Simulation summary

compound & space group & case & method & remark & result & experiment \\
\hline
Y$_{3}$ScO$_{6}$ & R-3 & (0001) facet & r2SCAN+rVV10 & - & surface formation energy 1.59 J/m2 & - \\
Li$_{3}$Mn$_{2}$(P$_{2}$O$_{7}$)$_{2}$ & P1 & - & r²SCAN & - & volume 11.7 Å³/atom & - \\
La$_{2}$AlTe & Cmcm & - & Boltzmann equation in r2SCAN & without scattering by electrons or spins; metallic, and in good metals electrons carry most of the heat; the lattice part leaves out scattering by electrons, so may be too high & max/min LTC anisotropy at 300 K (DFT-r2SCAN + BTE) 3.49; lattice thermal conductivity along the least conductive direction at 300 K (BTE, r2SCAN) 2.89 W/m·K; lattice thermal conductivity (κ$_{xx}$ + κ$_{yy}$ + κ$_{zz}$)/3 at 300 K in r2SCAN 7.48 W/m·K & - \\
Li$_{2}$MgGeO$_{4}$ & Pmn2$_{1}$ & - & AMSET without the carriers' screening of phonons (r2SCAN's bands fitted to HSE06's, with spin-orbit coupling) & - & ratio of POP to total scattering rate for holes in the pristine crystal at T = 900 K 81 %; AMSET p-type PF_best/PF_worst at 900 K and the optimal doping for the best axis 1.6; AMSET best-axis power factor S²σ at optimal hole doping at 900 K 1.6 μW/(cm K²); σ (p = 10¹⁹ cm⁻³, 900 K, AMSET) 0.00 S/cm; hole mobility at p = 10¹⁹ cm⁻³ and 900 K (AMSET) 0.0 cm²/Vs & - \\
BaZn$_{2}$O$_{3}$ & Cmc2$_{1}$ & (010) facet & r²SCAN & - & surface formation energy 0.71 J/m2 & - \\
Ca2Ru3Ir2B4 & Fmmm & - & r²SCAN & - & volume 13.8 Å³/atom & - \\
Cs$_{2}$PtF$_{6}$ & P-3m1 & - & r2SCAN+rVV10 & - & E$_{form}$ -2.44 eV atom⁻¹ & - \\
GaAs & - & - & HSEsol & - & calculated band gap 1.42 eV & band gap = 1.43 eV (zincblende) \\
NbVB$_{4}$ & P6/mmm & - & r²SCAN & - & E$_{form}$ -0.75 eV atom⁻¹ & - \\
Sc2GeI2 & R-3m & - & r2SCAN+D4 & - & density 4.84 g/cc; decomposition energy ΔE$_{d}$ (compound minus competing phases) -42 meV per atom & - \\
CsSbTeO$_{6}$ & Imma & - & Boltzmann equation in the hybrid HSE06 & - & wave-like tunneling fraction of κ$_{L}$ at 300 K from the Boltzmann transport equation with HSE06 5.20 %; ratio of maximum to minimum directional lattice thermal conductivity at 300 K from the Boltzmann transport equation with HSE06 1.14; lowest principal lattice thermal conductivity (LTC) at 300 K from an HSE06 phonon BTE calculation 6.14 W/m·K; mode-averaged phonon linewidth normalized by frequency at 300 K with the HSE06 hybrid functional 1.3 %; orientation-averaged phonon thermal conductivity at 300 K calculated with the HSE06 hybrid functional 6.48 W/m·K & - \\
AlGe$_{3}$C$_{3}$N & Pm & (001) facet & r²SCAN & may be polar & surface formation energy 1.94 J/m2 & - \\